Computed values

time-dependent LDA run on LiGaCl4 in I-4 finished: position of the main maximum of −Im(1/ε) in TD-DFT = 19.9 eV
time-dependent LDA run on Cl6CrCs2 in Fm-3m finished: position of the main maximum of −Im(1/ε) in TD-DFT = 22.9 eV
time-dependent LDA run on Cl6Cs2Si in Fm-3m finished: position of the main maximum of −Im(1/ε) in TD-DFT = 22.3 eV
time-dependent r2SCAN run on H3Rh4 in Fd-3m finished: position of the main maximum of −Im(1/ε) in TD-DFT = 31.5 eV